Simulation summary

| Crystal | Case | Functional | Remark | Result |
|---|---|---|---|---|
| Ir(Me-amd) adsorbed on Al/Ir-terminated IrAl(110) | Me-amd: N,N'-dimethylacetamidinate | RPBE//rev-vdW-DF2 | the same calculation in rev-vdW-DF2 missed its lab check | formation energy relative to Ir(s), CH₄(g), NH₃(g) and H₂(g) 6.02 eV |
| Mo(CH₃)Cl₃/Mo(111) | - | r2SCAN+rVV10//rev-vdW-DF2 | the same calculation in rev-vdW-DF2 missed its lab check; some starts fell apart, so it may be short-lived | formation energy relative to Mo(s), CH₄(g), HCl(g) and H₂(g) -6.12 eV |
| OSiO adsorbed on Ru(10-15) | - | optB88-vdW//rev-vdW-DF2 | the same calculation in rev-vdW-DF2 missed its lab check | E_f [H₂O(g)/SiH₄(g)/H₂(g) reference] -3.35 eV |
| TiCl₂ adsorbate on (021)-oriented C49 TiSi₂ terminated by its Si plane (lattice constants a < c < b) | - | r2SCAN+rVV10//rev-vdW-DF2 | the same calculation in rev-vdW-DF2 missed its lab check | formation energy w.r.t. Ti(s) + HCl(g) + H₂(g) -4.05 eV |
| CH₃CH(CH₂)OH/Rh(111) | - | RPBE//rev-vdW-DF2 | the same calculation in rev-vdW-DF2 missed its lab check | E_f [CH₄(g)/H₂O(g)/H₂(g) reference] 3.29 eV |
| substitutional H on an O site (H_O) in low-density amorphous InGaZnO₄ (4.75 g/cm³) | mean over sites, Fermi level at the conduction band minimum, against ½O2 and ½H2 | HISS | a learned potential made the glass; not checked against measurements | defect formation energy E^f[X^q] for q = +1 3.86 eV |
| F dopant at the O site of amorphous In-Zn-O with cation ratio In:Zn = 1:1 | at an O site originally bonded to Zn at 1.95 Å, In at 2.07 Å, Zn at 2.08 Å, In at 2.14 Å, Fermi level at the conduction band minimum, against ½F2 and ½O2 | HSE06 (relaxed in HSE06) | a learned potential made the glass; not checked against measurements; one site in one model | defect formation energy E^f[X^q] for q = +1 -1.12 eV |
| RuH2 adsorbed on Ru/Si-terminated CsCl-type RuSi(110) | - | rev-vdW-DF2 | this method missed its lab check | formation energy with respect to solid Ru and gas-phase H₂ 0.76 eV |